Relaxed structures from a DFT study of interstitial H in amorphous In-Sn oxide (In:Sn = 9:1)

They can include metastable forms and reference structures, such as a clean host or a free molecule. Learned potentials proposed many of the starting structures, and made any amorphous part.

A periodic cell (HIn54O93Sn6, charge +1), relaxed in r2SCAN:
154
Lattice="12.5936 0 0 0 12.5936 0 0 0 12.5936" pbc="T T T"
O 5.141 2.221 0.127
O 8.399 4.51 0.122
In 4.992 8.851 0.11
In 7.304 11.988 0.104
O 1.977 3.199 0.318
O 0.052 7.298 0.267
In 9.987 2.949 0.392
O 6.446 7.262 0.443
O 9.248 11.361 0.48
O 11.316 1.327 0.687
In 10.662 6.5 0.755
In 8.076 8.479 0.923
O 3.316 7.816 1.039
In 2.539 11.852 1.03
In 0.557 4.671 1.133
In 12.385 9.213 1.061
O 10.21 8.841 1.608
O 1.158 0.741 1.654
O 1.567 10.121 1.783
O 7.202 2.784 1.943
In 3.962 5.81 1.931
O 11.639 11.138 2.046
O 6.52 12.427 2.014
O 8.969 6.648 2.078
In 5.379 1.664 2.18
O 5.012 9.79 2.196
In 7.875 4.859 2.252
O 9.714 3.571 2.401
O 1.952 5.55 2.423
O 11.827 5.782 2.418
O 7.797 9.959 2.419
Sn 9.665 10.774 2.388
O 3.615 0.472 2.493
In 2.295 2.423 2.506
O 0.176 3.07 2.544
O 4.141 3.569 2.655
In 11.883 1.002 2.797
In 3.161 9.046 2.774
O 5.937 5.651 2.957
O 9.665 0.048 3.275
O 12.399 8.407 3.297
Sn 6.21 10.909 3.363
In 10.215 7.782 3.528
In 8.487 2.205 3.633
O 4.021 7.312 3.552
In 0.27 10.447 3.746
In 11.303 4.182 3.75
In 0.79 6.561 3.848
Sn 5.899 7.344 4.192
O 6.024 1.978 4.266
O 9.856 9.805 4.265
O 2.382 10.305 4.294
O 0.288 12.472 4.293
O 10.785 2.222 4.405
In 5.409 3.997 4.404
O 7.734 4.224 4.396
O 2.337 1.892 4.536
In 2.949 12.468 4.494
O 7.911 7.343 4.6
O 10.624 6.14 4.707
O 6.113 9.277 4.746
O 4.93 11.786 4.769
O 0.394 4.706 5.018
O 7.434 11.473 5.034
In 9.456 11.915 5.282
O 1.914 7.446 5.383
O 8.544 1.416 5.642
In 8.806 5.621 5.603
In 6.461 0.784 5.869
O 3.87 4.179 5.875
O 5.304 6.451 5.86
In 8.146 9.109 5.852
O 12.543 10.213 5.907
In 1.698 3.192 5.977
In 1.98 9.46 6.24
Sn 10.387 2.162 6.421
O 10.227 4.179 6.416
In 0.184 12.433 6.418
In 3.189 6.229 6.474
In 5.38 10.44 6.513
O 2.288 11.999 6.47
O 10.721 0.12 6.724
O 12.465 2.146 6.846
O 9.496 10.427 6.842
In 12.044 5.232 6.869
O 9.538 7.742 6.852
In 11.236 9.017 7.007
O 3.862 9.269 7.058
O 12.255 7.205 7.324
O 1.681 4.932 7.378
O 7.782 5.745 7.396
O 5.669 12.272 7.418
O 6.238 2.398 7.522
O 6.742 9.006 7.492
O 2.616 2.302 7.683
In 4.375 3.36 7.84
In 5.944 6.995 7.782
O 1.448 9.132 8.222
In 2.603 0.326 8.329
O 9.975 2.147 8.421
O 3.859 6.939 8.411
In 7.394 4.057 8.624
O 5.516 4.963 8.561
O 0.466 12.547 8.581
In 8.966 7.051 8.716
In 9.813 11.299 8.714
O 12.031 4.245 8.82
O 11.467 9.898 9.011
In 6.26 0.773 9.107
In 12.012 1.78 9.057
In 0.474 7.53 9.218
In 3.362 8.994 9.19
O 8.18 12.525 9.185
In 1.491 4.199 9.375
O 4.199 1.001 9.636
O 8.91 9.489 9.601
O 2.68 11.231 9.617
O 7.027 7.359 9.721
O 5.047 10.254 9.707
O 10.961 6.976 9.799
O 3.493 3.865 9.931
O 8.799 5.208 9.857
In 6.899 9.488 9.947
O 7.358 2.501 10.016
In 0.617 10.773 10.025
O 10.635 0.043 10.242
Sn 9.118 1.442 10.197
In 4.417 5.767 10.346
O 1.436 6.054 10.349
O 0.944 2.366 10.353
In 10.8 4.817 10.372
O 1.365 8.85 10.717
In 10.449 8.765 10.788
O 10.466 2.779 10.906
Sn 4.181 11.788 10.872
O 4.066 7.789 10.959
O 6.066 12.475 11.119
O 6.013 4.769 11.285
In 3.622 2.392 11.379
In 7.532 6.135 11.512
O 0.478 12.088 11.709
O 11.587 9.986 11.868
O 2.947 0.53 11.959
In 2.08 7.34 11.987
O 9.249 7.439 11.981
O 6.926 9.836 12.12
O 8.43 1.394 12.184
In 6.924 3.03 12.173
In 0.771 1.485 12.274
In 11.06 12.009 12.291
O 11.387 4.715 12.447
O 3.376 5.45 12.444
O 3.811 10.612 12.426
H 2.892 4.596 12.492

A periodic cell (HIn54O93Sn6, charge +1), relaxed in HSE06:
154
Lattice="12.5936 0 0 0 12.5936 0 0 0 12.5936" pbc="T T T"
O 5.148 2.315 0.138
In 4.985 8.861 0.103
In 7.312 11.981 0.108
O 8.3 4.49 0.157
O 1.955 3.21 0.309
O 0.053 7.312 0.285
In 9.967 2.938 0.392
O 6.447 7.266 0.416
O 9.25 11.39 0.528
O 11.312 1.325 0.699
In 10.671 6.513 0.78
In 8.075 8.469 0.94
O 3.31 7.829 1.017
In 2.544 11.86 1.025
In 0.546 4.659 1.148
In 12.378 9.215 1.08
O 1.159 0.744 1.631
O 10.201 8.818 1.646
O 1.574 10.126 1.768
In 3.955 5.819 1.932
O 7.234 2.722 2.03
O 6.488 12.412 1.988
O 8.955 6.626 2.08
O 11.635 11.089 2.088
In 5.392 1.659 2.188
O 5.019 9.794 2.173
In 7.873 4.829 2.288
O 9.734 3.584 2.377
O 1.945 5.583 2.393
O 11.835 5.787 2.434
O 7.796 9.966 2.401
Sn 9.666 10.751 2.412
O 3.608 0.489 2.473
In 2.301 2.414 2.493
O 0.188 3.071 2.558
O 4.117 3.583 2.628
In 11.908 1.002 2.798
In 3.177 9.067 2.751
O 5.934 5.634 2.977
O 9.685 0.013 3.303
O 12.394 8.39 3.33
Sn 6.211 10.908 3.344
O 4.056 7.34 3.502
In 10.207 7.743 3.547
In 8.57 2.197 3.631
In 11.309 4.198 3.753
In 0.815 6.564 3.848
In 0.283 10.428 3.756
Sn 5.903 7.333 4.205
O 5.845 1.96 4.316
O 9.789 9.744 4.289
O 2.37 10.28 4.285
O 0.301 12.456 4.27
O 10.777 2.244 4.391
In 5.364 3.978 4.375
O 7.728 4.178 4.405
O 2.314 1.888 4.516
In 2.96 12.474 4.48
O 10.549 6.087 4.706
O 7.887 7.272 4.661
O 6.179 9.268 4.712
O 4.892 11.712 4.717
O 0.389 4.726 5.032
O 7.394 11.548 5.005
In 9.414 11.907 5.297
O 1.948 7.42 5.387
O 8.548 1.445 5.637
In 8.765 5.54 5.651
O 3.842 4.186 5.842
In 6.476 0.848 5.888
O 5.264 6.487 5.862
In 8.185 9.057 5.861
O 12.559 10.193 5.915
In 1.694 3.179 5.967
In 2 9.429 6.229
Sn 10.406 2.157 6.416
O 2.284 12.021 6.439
In 0.195 12.414 6.388
O 10.246 4.162 6.452
In 3.189 6.203 6.502
In 5.428 10.459 6.452
O 10.749 0.133 6.627
O 12.48 2.154 6.827
In 12.051 5.231 6.885
O 9.567 7.754 6.9
O 9.492 10.439 6.86
In 11.254 9.024 7.035
O 3.875 9.376 7.053
O 12.266 7.202 7.337
O 1.697 4.9 7.393
O 5.694 12.276 7.386
O 7.766 5.741 7.459
O 6.754 9.011 7.455
O 6.194 2.393 7.568
O 2.618 2.264 7.659
In 4.348 3.332 7.784
In 5.944 7.036 7.752
O 1.48 9.112 8.217
In 2.635 0.29 8.299
O 10.079 2.069 8.427
O 5.381 5.007 8.443
O 3.862 7.013 8.388
O 0.493 12.532 8.554
In 8.971 7.05 8.734
O 12.049 4.29 8.841
In 9.776 11.263 8.755
In 7.229 4.191 8.853
In 12.078 1.759 9.005
O 11.469 9.911 9.022
In 6.261 0.766 9.09
In 0.493 7.534 9.219
In 3.397 9.034 9.152
O 8.184 12.546 9.166
In 1.493 4.212 9.398
O 4.202 0.968 9.633
O 2.691 11.224 9.624
O 7.027 7.366 9.712
O 8.91 9.485 9.651
O 5.073 10.263 9.731
O 10.976 6.988 9.812
O 3.488 3.853 9.943
O 8.82 5.253 9.91
O 7.387 2.479 9.999
In 6.902 9.468 9.986
In 0.625 10.783 10.022
Sn 9.144 1.441 10.177
O 10.597 0.004 10.27
In 4.381 5.789 10.297
O 1.502 6.08 10.339
O 0.908 2.387 10.357
In 10.808 4.821 10.385
O 1.285 8.858 10.729
In 10.475 8.755 10.805
O 10.414 2.812 10.925
O 4.052 7.806 10.942
Sn 4.193 11.795 10.873
O 6.126 4.75 10.991
O 6.067 12.495 11.137
In 3.625 2.389 11.383
In 7.543 6.154 11.54
O 0.449 12.104 11.682
O 11.541 9.989 11.921
O 2.956 0.539 11.956
In 2.078 7.38 11.978
O 9.259 7.446 12.008
In 6.933 3.007 12.114
O 6.927 9.831 12.133
O 8.43 1.398 12.168
In 0.763 1.485 12.267
In 11.044 12.012 12.295
O 3.469 5.443 12.437
O 3.815 10.63 12.422
H 2.957 4.612 12.489
O 11.372 4.733 12.462

A periodic cell (HIn54O93Sn6, charge +1), relaxed in r2SCAN:
154
Lattice="12.5936 0 0 0 12.5936 0 0 0 12.5936" pbc="T T T"
O 8.463 4.464 0.07
In 4.812 8.998 0.11
In 7.244 11.941 0.09
O 5.118 2.354 0.235
In 10.037 2.965 0.339
H 6.018 6.519 0.289
O 0.017 7.305 0.264
O 9.204 11.33 0.35
O 11.33 1.335 0.629
O 1.77 3.132 0.572
In 10.648 6.538 0.741
O 6.143 7.36 0.792
In 8.011 8.419 0.879
O 3.19 7.867 1.021
In 12.416 9.256 0.975
In 2.546 11.925 1.098
In 0.517 4.698 1.202
O 10.198 8.803 1.514
O 1.077 0.67 1.816
O 1.529 10.178 1.815
In 3.873 5.791 1.89
O 11.59 11.127 1.924
O 7.189 2.786 1.959
O 8.892 6.649 2.015
O 6.479 12.428 2.005
In 5.348 1.689 2.242
O 4.866 9.929 2.19
In 7.87 4.825 2.259
O 7.761 9.93 2.328
Sn 9.627 10.781 2.278
O 9.72 3.566 2.368
O 11.764 5.796 2.429
O 1.896 5.578 2.493
O 3.587 0.511 2.596
O 0.07 3.059 2.631
In 2.169 2.387 2.662
In 11.743 1.03 2.784
O 4.018 3.525 2.768
In 3.072 9.054 2.805
O 5.885 5.576 2.971
O 9.569 0.103 3.109
O 12.403 8.426 3.287
Sn 6.212 10.885 3.346
O 4 7.319 3.494
In 10.232 7.825 3.461
In 8.507 2.172 3.584
In 0.155 10.475 3.747
In 11.249 4.195 3.801
In 0.739 6.587 3.9
O 9.937 9.862 4.133
Sn 5.866 7.308 4.155
O 5.961 1.979 4.313
O 2.296 10.391 4.317
O 7.757 4.218 4.39
O 12.073 12.341 4.445
O 10.687 2.247 4.455
In 5.368 3.999 4.47
O 7.882 7.4 4.536
In 3.051 12.454 4.58
O 2.062 1.745 4.663
O 10.642 6.223 4.68
O 6 9.255 4.704
O 5.012 11.8 4.846
O 7.572 11.334 4.904
O 0.388 4.702 5.04
In 9.631 11.944 5.17
O 1.93 7.468 5.405
In 8.809 5.685 5.516
O 8.53 1.337 5.559
In 6.513 0.71 5.842
O 5.294 6.369 5.821
In 8.116 9.191 5.778
In 1.717 3.23 6.045
O 3.862 4.108 6.005
O 12.543 10.208 5.951
O 10.244 4.24 6.336
In 1.933 9.475 6.27
Sn 10.264 2.212 6.473
In 3.194 6.231 6.511
O 2.2 12.064 6.483
In 0.071 12.477 6.477
In 5.386 10.358 6.551
O 9.532 10.445 6.747
O 9.51 7.77 6.762
O 10.566 0.184 6.948
In 12.047 5.245 6.88
O 12.325 2.131 6.961
In 11.206 9.033 7.01
O 3.803 9.297 7.105
O 7.808 5.681 7.314
O 1.651 5.012 7.387
O 12.208 7.22 7.353
O 6.732 8.893 7.444
O 6.06 12.078 7.414
O 6.21 2.293 7.492
O 2.498 2.421 7.846
In 6.003 6.847 7.77
In 4.422 3.292 8.03
O 9.308 2.431 8.278
O 1.438 9.149 8.278
In 2.51 0.361 8.356
In 7.612 3.828 8.386
O 3.945 6.888 8.434
In 9.027 6.988 8.585
In 9.777 11.393 8.626
O 0.427 12.544 8.614
O 5.709 4.853 8.717
O 12.043 4.17 8.763
O 11.413 9.939 8.989
In 6.269 0.706 9.104
In 12.01 1.777 9.175
In 0.456 7.541 9.24
In 1.545 4.138 9.335
In 3.366 9.051 9.253
O 4.224 0.918 9.421
O 8.167 12.509 9.375
O 8.843 9.629 9.576
O 8.961 5.119 9.689
O 7.145 7.322 9.68
O 2.628 11.275 9.685
O 10.925 7.025 9.8
O 5.026 10.33 9.756
In 6.842 9.459 9.9
O 3.546 3.906 10.01
In 0.596 10.72 10.038
O 10.659 0.212 10.127
O 7.228 2.564 10.095
Sn 9.037 1.538 10.199
In 10.968 4.859 10.358
In 4.502 5.798 10.405
O 1.25 5.967 10.358
O 0.897 2.447 10.457
In 10.341 8.832 10.73
O 10.515 2.8 10.769
O 1.383 8.794 10.762
Sn 4.084 12.033 10.903
O 4.085 7.824 10.968
In 7.81 5.937 11.235
O 6 12.585 11.201
O 6.019 5.107 11.723
O 0.474 12.072 11.705
O 11.563 10.005 11.781
O 9.167 7.429 11.936
In 3.464 3.113 11.961
In 2.058 7.182 11.977
O 2.963 0.807 12.056
O 6.833 9.738 12.122
O 8.482 1.456 12.2
In 6.915 3.024 12.215
In 11.033 12.044 12.216
In 0.817 1.43 12.309
O 11.378 4.733 12.445
O 3.345 5.335 12.438
O 3.736 10.778 12.407

A periodic cell (HIn54O93Sn6, charge +1), relaxed in HSE06:
154
Lattice="12.5936 0 0 0 12.5936 0 0 0 12.5936" pbc="T T T"
In 4.757 8.964 0.129
In 7.183 11.798 0.12
In 10.094 2.828 0.196
O 8.461 4.431 0.188
H 5.983 6.503 0.348
O 12.498 7.291 0.297
O 11.477 1.239 0.404
O 5.177 2.472 0.351
O 9.181 11.474 0.436
O 1.736 3.136 0.534
In 10.596 6.478 0.75
O 6.1 7.32 0.877
In 7.985 8.385 0.928
O 3.092 7.885 1.004
In 12.406 9.255 0.998
In 2.668 11.877 1.141
In 0.402 4.593 1.286
O 10.108 8.851 1.538
O 1.158 0.633 1.705
In 3.589 5.821 1.831
O 1.558 10.175 1.808
O 8.857 6.669 2.033
O 11.58 11.154 1.958
O 6.495 12.381 2.039
O 4.751 9.996 2.14
O 10.212 2.702 2.222
O 7.302 2.763 2.154
In 5.471 1.64 2.268
In 7.897 4.813 2.319
O 7.72 9.949 2.315
Sn 9.623 10.781 2.302
O 11.522 5.608 2.46
O 1.631 5.776 2.456
O 3.636 0.573 2.571
In 11.774 1.024 2.631
In 2.189 2.326 2.616
O 3.813 3.781 2.638
O 0.189 3.007 2.737
In 3.069 8.977 2.854
O 12.398 8.5 3.182
O 4.114 7.188 3.342
Sn 6.156 10.804 3.342
O 9.592 12.581 3.272
O 6.17 5.372 3.441
In 10.235 7.915 3.439
In 8.738 2.032 3.529
In 0.239 10.536 3.689
In 11.18 4.022 3.826
O 8.974 4.332 4.041
In 0.493 6.614 3.999
Sn 5.887 7.219 4.239
O 9.884 9.88 4.169
O 5.649 2.133 4.34
O 2.365 10.371 4.305
O 0.001 12.509 4.288
In 4.869 4.019 4.415
O 10.742 2.137 4.641
O 7.904 7.402 4.62
O 5.801 9.177 4.6
In 3.038 12.489 4.559
O 2.359 1.901 4.67
O 10.954 6.622 4.839
O 5.034 11.865 4.757
O 7.465 11.068 5.032
O 0.317 4.648 5.087
In 9.384 11.923 5.283
O 1.908 7.527 5.35
O 8.356 1.325 5.489
In 9.07 5.814 5.548
In 6.326 0.917 5.838
In 8.159 9.132 5.834
O 5.15 6.501 5.913
O 12.54 10.24 5.91
In 1.673 3.243 6.066
O 3.713 4.235 6.084
In 1.952 9.549 6.267
In 5.47 10.405 6.448
O 2.194 12.095 6.435
In 0.038 12.499 6.389
Sn 10.273 2.256 6.547
O 10.313 4.32 6.457
In 3.099 6.343 6.582
O 9.551 10.402 6.812
O 10.524 0.19 6.861
In 12.104 5.289 6.946
O 9.527 7.739 6.857
In 11.237 9.022 6.981
O 12.296 2.118 7.073
O 3.838 9.436 7.062
O 7.801 5.652 7.23
O 5.888 12.204 7.334
O 12.268 7.266 7.391
O 6.731 8.908 7.419
O 6.104 2.381 7.486
O 1.643 5.051 7.454
O 2.49 2.418 7.837
In 6.004 6.874 7.772
In 4.349 3.365 8.062
O 9.161 2.457 8.197
In 2.545 0.344 8.299
O 1.526 9.15 8.304
In 7.518 3.861 8.357
O 3.948 6.98 8.463
O 0.456 12.476 8.52
In 9.017 6.87 8.605
O 5.658 4.921 8.716
In 9.778 11.352 8.655
O 12.073 4.238 8.804
O 11.427 9.876 8.989
In 6.231 0.712 9.071
In 12.073 1.657 9.211
In 3.485 9.092 9.167
O 8.136 12.553 9.235
In 0.463 7.563 9.257
O 4.216 0.922 9.433
In 1.523 4.148 9.392
O 2.696 11.271 9.639
O 8.893 5.058 9.735
O 7.189 7.331 9.672
O 5.103 10.346 9.748
O 10.87 6.974 9.791
O 8.852 9.76 9.758
In 6.877 9.442 9.941
In 0.659 10.689 9.921
O 10.607 0.195 10.046
O 7.171 2.563 10.047
O 3.536 3.922 10.05
Sn 8.996 1.546 10.095
In 10.932 4.829 10.347
O 0.937 2.403 10.421
In 4.452 5.844 10.431
O 1.296 6.011 10.352
O 10.523 2.755 10.627
In 10.369 8.78 10.725
O 1.164 8.796 10.825
Sn 4.106 12.038 10.885
O 4.033 7.871 10.973
O 6.022 12.578 11.23
In 7.81 5.934 11.286
O 0.444 12.03 11.505
O 6.021 5.112 11.69
O 11.423 9.971 11.893
In 3.49 3.151 12.027
In 1.949 7.22 11.977
O 9.144 7.403 11.963
O 3.049 0.808 12.068
O 8.496 1.532 12.091
In 11.027 11.995 12.125
In 0.921 1.326 12.233
In 6.937 3.032 12.152
O 6.8 9.672 12.163
O 11.335 4.68 12.418
O 3.32 5.364 12.396
O 3.753 10.769 12.357

A periodic cell (HIn54O93Sn6, charge +1), relaxed in r2SCAN:
154
Lattice="12.5936 0 0 0 12.5936 0 0 0 12.5936" pbc="T T T"
O 8.246 4.485 0.075
In 4.95 8.955 0.083
In 7.261 11.976 0.091
O 5.127 2.454 0.306
In 9.967 2.982 0.339
O 0.027 7.276 0.308
O 6.377 7.28 0.334
O 9.227 11.4 0.408
O 1.787 3.167 0.54
O 11.325 1.374 0.637
In 10.62 6.523 0.732
In 8.04 8.421 0.865
O 3.306 7.86 1.006
In 12.4 9.265 0.963
In 2.54 11.922 1.045
In 0.515 4.723 1.181
O 10.236 8.796 1.527
O 1.1 0.69 1.783
O 1.566 10.144 1.769
In 3.917 5.788 1.875
O 7.23 2.721 2.037
O 8.918 6.632 2.047
O 11.631 11.118 1.952
O 6.484 12.417 2.009
In 7.831 4.815 2.241
O 4.967 9.84 2.166
In 5.376 1.686 2.271
O 9.727 3.608 2.345
O 7.806 9.918 2.326
Sn 9.661 10.767 2.294
O 1.914 5.619 2.444
O 11.774 5.82 2.432
O 3.594 0.503 2.567
In 2.201 2.403 2.645
O 0.103 3.076 2.615
In 11.787 1.029 2.786
O 4.023 3.573 2.788
In 3.131 9.062 2.772
O 5.903 5.612 2.932
O 9.634 0.089 3.138
O 12.436 8.405 3.321
Sn 6.252 10.867 3.327
O 4.008 7.318 3.505
In 10.275 7.776 3.458
In 8.57 2.174 3.577
In 11.273 4.216 3.767
In 0.189 10.447 3.759
In 0.796 6.576 3.907
O 9.962 9.823 4.148
Sn 5.876 7.296 4.167
O 2.326 10.357 4.305
O 5.828 1.964 4.364
O 10.721 2.275 4.438
O 7.733 4.214 4.408
O 12.159 12.337 4.441
In 5.381 4.01 4.503
O 2.064 1.73 4.64
O 7.892 7.368 4.554
In 3.069 12.447 4.559
O 10.65 6.179 4.716
O 6.038 9.24 4.689
O 5.024 11.768 4.829
O 7.596 11.33 4.873
O 0.386 4.695 5.045
In 9.636 11.912 5.176
O 1.983 7.417 5.435
O 8.563 1.338 5.543
In 8.805 5.669 5.545
In 6.537 0.697 5.809
O 5.317 6.29 5.805
In 8.165 9.137 5.774
In 1.699 3.196 6.038
O 3.862 4.046 6.048
O 12.579 10.169 5.971
In 1.966 9.418 6.272
Sn 10.298 2.183 6.449
O 10.197 4.213 6.43
In 3.206 6.129 6.523
In 5.448 10.337 6.506
O 2.228 12.024 6.472
In 0.095 12.415 6.481
O 9.555 10.409 6.745
O 9.536 7.711 6.812
O 10.594 0.148 6.928
In 12.018 5.254 6.886
O 12.327 2.128 6.976
In 11.219 8.982 7.015
O 3.861 9.287 7.086
O 7.809 5.678 7.349
O 12.313 7.229 7.327
O 1.619 4.96 7.386
O 6.765 8.854 7.405
O 6.248 11.994 7.371
O 6.265 2.195 7.453
O 2.456 2.348 7.827
In 6.018 6.827 7.765
In 4.42 3.084 8.028
In 2.513 0.31 8.35
O 9.401 2.33 8.3
In 7.763 3.775 8.342
O 1.535 9.141 8.325
O 4.005 6.8 8.415
O 5.778 4.635 8.618
In 9.819 11.323 8.627
O 0.436 12.517 8.618
In 8.941 7.063 8.688
O 12.012 4.245 8.824
O 11.451 9.938 8.98
In 6.332 0.6 9.058
In 11.986 1.768 9.15
In 0.526 7.517 9.232
In 3.466 9.176 9.199
O 4.275 0.903 9.326
In 1.504 4.119 9.331
O 8.911 9.391 9.476
O 8.204 12.334 9.494
H 5.857 4.607 9.677
O 6.989 7.356 9.688
O 5.127 10.46 9.691
O 2.659 11.268 9.731
O 8.785 5.204 9.804
O 10.998 6.981 9.774
O 3.508 3.858 9.947
In 6.905 9.502 9.893
O 7.277 2.452 9.991
O 10.708 0.197 10.134
In 0.593 10.742 10.064
Sn 9.056 1.445 10.222
O 1.649 6.066 10.274
O 0.844 2.441 10.445
In 10.776 4.86 10.354
In 4.091 5.913 10.433
In 10.438 8.764 10.739
O 10.435 2.802 10.795
O 1.105 8.814 10.848
O 3.963 7.992 10.924
Sn 4.134 12.074 10.915
O 5.868 4.802 11.068
O 6.01 0.129 11.226
In 7.454 6.112 11.429
O 11.489 10.057 11.819
O 0.514 12.07 11.756
In 3.499 3.148 11.938
O 9.213 7.417 11.915
O 2.991 0.845 12.014
In 6.865 2.982 12.046
In 2.014 7.346 12.046
O 6.904 9.862 12.069
O 8.452 1.456 12.206
In 0.819 1.464 12.306
In 11.054 12.075 12.259
O 11.334 4.73 12.434
O 3.363 5.357 12.435
O 3.833 10.794 12.416

A periodic cell (HIn54O93Sn6, charge +1), relaxed in HSE06:
154
Lattice="12.5936 0 0 0 12.5936 0 0 0 12.5936" pbc="T T T"
O 8.222 4.476 0.095
In 4.944 8.942 0.084
In 7.243 11.945 0.102
O 5.16 2.436 0.275
In 9.973 2.954 0.33
O 6.392 7.301 0.325
O 12.584 7.332 0.349
O 1.783 3.147 0.516
O 9.219 11.514 0.51
O 11.325 1.351 0.648
In 10.629 6.501 0.76
In 8.052 8.421 0.888
O 3.277 7.849 0.986
In 12.344 9.302 0.998
In 2.606 11.905 1.068
In 0.518 4.666 1.21
O 10.182 8.814 1.596
O 1.126 0.669 1.701
O 1.567 10.138 1.749
In 3.901 5.779 1.878
O 6.429 12.407 1.977
O 7.251 2.688 2.096
O 8.924 6.606 2.054
O 4.94 9.841 2.148
O 11.621 11.073 2.074
In 5.388 1.678 2.251
O 9.753 3.584 2.337
In 7.846 4.785 2.258
O 7.774 9.962 2.305
O 1.902 5.627 2.44
O 11.793 5.774 2.435
Sn 9.643 10.761 2.352
O 3.588 0.503 2.566
In 2.218 2.364 2.624
O 0.134 3.033 2.637
O 4.014 3.573 2.726
In 11.842 0.975 2.777
In 3.127 9.044 2.752
O 5.906 5.582 2.973
O 9.72 0.036 3.258
Sn 6.207 10.878 3.307
O 12.399 8.393 3.374
O 4.049 7.32 3.464
In 10.249 7.767 3.487
In 8.62 2.189 3.606
In 11.3 4.187 3.776
In 0.248 10.433 3.768
In 0.789 6.573 3.905
Sn 5.884 7.278 4.186
O 9.798 9.759 4.22
O 2.341 10.286 4.306
O 5.723 1.952 4.36
In 5.334 3.979 4.448
O 7.753 4.175 4.405
O 0.03 12.422 4.361
O 10.74 2.261 4.457
In 3.005 12.439 4.549
O 2.196 1.808 4.642
O 7.882 7.288 4.588
O 10.629 6.151 4.697
O 6.132 9.229 4.655
O 7.467 11.485 4.847
O 4.935 11.7 4.769
O 0.398 4.698 5.061
In 9.459 11.917 5.254
O 1.989 7.401 5.434
In 8.813 5.601 5.54
O 8.53 1.385 5.569
In 6.479 0.73 5.789
In 8.184 9.045 5.796
O 5.295 6.38 5.852
In 1.767 3.236 6.03
O 3.889 4.107 6.031
O 12.563 10.177 5.968
In 1.964 9.399 6.27
O 10.242 4.211 6.424
In 5.456 10.336 6.439
In 0.107 12.414 6.447
Sn 10.31 2.186 6.46
O 2.235 12.007 6.463
In 3.228 6.17 6.553
O 10.616 0.139 6.829
O 9.479 10.416 6.781
In 12.044 5.261 6.892
O 9.561 7.721 6.861
In 11.214 9.004 7.025
O 3.87 9.3 7.046
O 12.3 2.134 7.054
O 7.833 5.668 7.35
O 12.307 7.242 7.325
O 6.077 12.049 7.333
O 1.667 4.961 7.402
O 6.76 8.866 7.38
O 6.23 2.222 7.455
O 2.505 2.33 7.789
In 6.048 6.849 7.78
In 4.414 3.133 8.017
In 2.564 0.288 8.309
O 9.358 2.361 8.267
In 7.727 3.775 8.328
O 1.576 9.099 8.332
O 4.04 6.835 8.449
O 5.772 4.667 8.602
O 0.481 12.491 8.573
In 8.982 7.004 8.7
In 9.789 11.3 8.655
O 12.051 4.372 8.846
In 6.302 0.612 9.035
O 11.455 9.953 8.968
In 3.528 9.15 9.144
In 12.038 1.684 9.165
In 0.515 7.501 9.218
O 4.264 0.881 9.361
In 1.501 4.146 9.354
O 8.192 12.411 9.394
O 8.929 9.482 9.566
H 5.849 4.663 9.655
O 7.064 7.373 9.678
O 5.151 10.408 9.707
O 2.688 11.243 9.704
O 8.791 5.178 9.825
O 10.969 6.988 9.773
In 6.934 9.499 9.938
O 7.251 2.466 9.969
O 3.498 3.875 9.96
In 0.626 10.742 9.995
O 10.665 0.204 10.077
Sn 9.042 1.488 10.166
O 1.655 6.103 10.309
O 0.84 2.453 10.432
In 10.778 4.842 10.367
In 4.067 5.934 10.476
O 10.46 2.785 10.769
O 0.926 8.818 10.843
In 10.474 8.757 10.753
O 3.9 8.012 10.937
Sn 4.141 12.046 10.906
O 5.881 4.851 11.038
O 6.027 0.068 11.204
In 7.478 6.122 11.443
O 0.408 12.1 11.617
O 9.235 7.413 11.949
O 11.357 10.077 11.921
O 2.998 0.795 12.017
In 6.869 3.005 12.001
In 3.52 3.172 11.962
In 1.952 7.439 12.038
O 8.464 1.501 12.15
O 6.915 9.853 12.091
In 10.991 12.111 12.2
In 0.858 1.42 12.272
O 11.332 4.722 12.441
O 3.84 10.773 12.403
O 3.419 5.318 12.458
